Computed values

The (10-10) surface of CaCuSn [P-62m] (d_slab = 12.7 Å) was studied in r2SCAN, where its average nearest-neighbor distance equals 2.806 Å, its separation of the film's two opposite outermost atomic planes equals 11.50 Å and its minimum distance between any two atoms equals 2.685 Å.
Within HSE06, the (100) surface of BeCdSe₂ [Pna2₁] (d_slab = 13.5 Å) is found to have an average nearest-neighbor distance of 2.301 Å, a separation of the film's two opposite outermost atomic planes of 11.89 Å and a minimum distance between any two atoms of 2.102 Å.
The (110) surface of Ba₅Ca [Amm2] (d_slab = 9.1 Å) was studied in r2SCAN, where its average nearest-neighbor distance equals 4.037 Å, its separation of the film's two opposite outermost atomic planes equals 8.270 Å and its minimum distance between any two atoms equals 3.847 Å.
The (100) surface of HfAgGe₂ [P4/nmm] (d_slab = 5.8 Å) was studied in r2SCAN, where its average nearest-neighbor distance equals 2.681 Å, its separation of the film's two opposite outermost atomic planes equals 4.243 Å and its minimum distance between any two atoms equals 2.619 Å.
The (001) surface of YPdAl [Pnma] (3.8 Å film) was studied in r2SCAN, where its average nearest-neighbor distance equals 2.556 Å, its separation of the film's two opposite outermost atomic planes equals 2.708 Å and its minimum distance between any two atoms equals 2.521 Å.
Within PBEsol, a (110)-oriented slab of KNa₂Sb (approximately 8 Å thick, with Ag on the outermost Na sites) is found to have an average nearest-neighbor distance of 3.095 Å, a vertical height h between the lowest and highest atoms of 6.251 Å and a substituent–host NN distance in the slab of 2.966 Å.
Within r2SCAN, the (110) surface of Ta₄MoCr [P4/mmm] (d_slab = 4.5 Å) is found to have an average nearest-neighbor distance of 2.528 Å, a separation of the film's two opposite outermost atomic planes of 2.151 Å and a minimum distance between any two atoms of 2.441 Å.
Within r2SCAN, the (010) surface of SrMg₅In₂ [Immm] (d_slab = 4.3 Å) is found to have an average nearest-neighbor distance of 2.963 Å, a separation of the film's two opposite outermost atomic planes of 2.881 Å and a minimum distance between any two atoms of 2.881 Å.
Within HSE06, the (010) surface of La₃ScO₆ [Amm2] (d_slab = 4.7 Å) is found to have an average nearest-neighbor distance of 2.038 Å, a separation of the film's two opposite outermost atomic planes of 3.285 Å and a minimum distance between any two atoms of 1.857 Å.
Within r2SCAN, the (101) surface of Ta4PtNi [P4/mcc] (5.9 Å film) is found to have an average nearest-neighbor distance of 2.555 Å, a separation of the film's two opposite outermost atomic planes of 4.280 Å and a minimum distance between any two atoms of 2.439 Å.
The (110) surface of Mn₂Fe₂PdNi₃ [P4/mmm] (d_slab = 3.7 Å) was studied in PBEsol, where its average nearest-neighbor distance equals 2.411 Å, its separation of the film's two opposite outermost atomic planes equals 2.104 Å and its minimum distance between any two atoms equals 2.327 Å.
Within HSE06, the (100) surface of orthorhombic AgInS₂ (d_slab = 10.5 Å) is found to have an average nearest-neighbor distance of 2.436 Å, a separation of the film's two opposite outermost atomic planes of 8.940 Å and a minimum distance between any two atoms of 2.378 Å.
Within PBEsol, a (100)-oriented slab of MnCoSn₄ (approximately 10 Å thick, with Al on the outermost Sn sites) is found to have an average nearest-neighbor distance of 2.525 Å, a vertical height h between the lowest and highest atoms of 7.861 Å and a substituent–host NN distance in the slab of 2.362 Å.
Within PBEsol, the (11-20) surface of SrHgSn [P6₃mc] (d_slab = 9.8 Å) is found to have an average nearest-neighbor distance of 2.987 Å, a separation of the film's two opposite outermost atomic planes of 7.743 Å and a minimum distance between any two atoms of 2.837 Å.
The (100) surface of ZrCoGe [Pnma] (13.0 Å film) was studied in r2SCAN, where its average nearest-neighbor distance equals 2.450 Å, its separation of the film's two opposite outermost atomic planes equals 12.73 Å and its minimum distance between any two atoms equals 2.269 Å.
Within HSE06, the (100) surface of NbVO₅ [P4/nmm] (d_slab = 6.8 Å) is found to have an average nearest-neighbor distance of 1.713 Å, a separation of the film's two opposite outermost atomic planes of 6.441 Å and a minimum distance between any two atoms of 1.565 Å.
The (100) surface of Sc₂Te₃ [Fddd] (d_slab = 8.1 Å) was studied in HSE06, where its average nearest-neighbor distance equals 2.773 Å, its separation of the film's two opposite outermost atomic planes equals 7.082 Å and its minimum distance between any two atoms equals 2.683 Å.
A nanosheet of Sb₃AsS₆ [Pmc2₁] (2-layer slab) was studied in rVV10, where its average nearest-neighbor distance equals 2.489 Å, its vertical height h between the lowest and highest atoms equals 11.00 Å and its average spacing between neighboring layers equals 5.968 Å.
Within r2SCAN, the (100) surface of Sc₂Ti₂Ge₂N [I4/mmm] (d_slab = 8.0 Å) is found to have an average nearest-neighbor distance of 2.287 Å, a separation of the film's two opposite outermost atomic planes of 6.203 Å and a minimum distance between any two atoms of 1.988 Å.
The (100) surface of SrScAs [P4/nmm] (6.4 Å film) was studied in r2SCAN, where its average nearest-neighbor distance equals 2.864 Å, its separation of the film's two opposite outermost atomic planes equals 4.860 Å and its minimum distance between any two atoms equals 2.647 Å.
A nanosheet of PbO [P6₃mc] (1 layer thick) was studied in r2SCAN+rVV10, where its average nearest-neighbor distance equals 2.234 Å, its vertical height h between the lowest and highest atoms equals 2.860 Å and its a-axis lattice constant equals 3.971 Å.
Within r2SCAN, the (110) surface of RhCoAl₂ [Fm-3m] (d_slab = 4.1 Å) is found to have an average nearest-neighbor distance of 2.473 Å, a separation of the film's two opposite outermost atomic planes of 2.103 Å and a minimum distance between any two atoms of 2.459 Å.
The (11-20) surface of BaZnOS [P3m1] (d_slab = 4.0 Å) was studied in HSE06, where its average nearest-neighbor distance equals 2.095 Å, its separation of the film's two opposite outermost atomic planes equals 2.093 Å and its minimum distance between any two atoms equals 1.851 Å.
Within r2SCAN, the (10-10) surface of MoVC2 [P-3m1] (9.9 Å film) is found to have an average nearest-neighbor distance of 2.075 Å, a separation of the film's two opposite outermost atomic planes of 8.678 Å and a minimum distance between any two atoms of 1.982 Å.